DFT results

## amorphous InGaZnO_x (In/Ga/Zn molar ratio 1/4/1), O atom (bonded to 1 In, 1 Ga and 1 Zn; 3.57 Å from the defect) at interstitial H (charge -1; as a hydroxyl; nearest metals Ga at 2.4 Å, In at 2.7 Å, Ga at 3.0 Å, Ga at 3.3 Å and Ga at 3.4 Å)
LAK on r2SCAN geometries results
remark: such values missed their lab check; a learned potential made the glass; metals trap two of the electrons, and in HSE06 such forms are almost never as stable as charge +1; includes a lasting rearrangement of the glass
¹⁷O NMR quadrupolar coupling parameter C_Q: 4.27 MHz